Q: What does PBE give for a neutral vacant tantalum site (Va_Ta) in ScSi2TaO8 in I-4m2 (48-atom supercell)?
A: The calculated widest DOS gap near the Fermi level E_F is 3.168 eV and the calculated E_gap (HOMO-LUMO) is 0.000 eV.

Task: estimate the PBEsol result for aluminum-site cadmium (Cd_Al) in rhombohedral BiAlO3 in R3c (1/8 substitution).
Answer: calculated widest DOS gap near the Fermi level E_F 2.542 eV and calculated E_gap (HOMO-LUMO) 0.095 eV

Q: What does PBE+D3 give for magnesium-site lithium (Li_Mg) in cadmium dolomite (MgCdC2O6) (1/4 substitution)?
A: The calculated widest DOS gap near the Fermi level E_F is 3.710 eV and the calculated E_gap (HOMO-LUMO) is 0.000 eV.

Task: estimate the LDA result for ordered InSe0.5S0.5 in P3m1.
Answer: calculated widest DOS gap near the Fermi level E_F 0.251 eV and calculated E_gap (HOMO-LUMO) 0.251 eV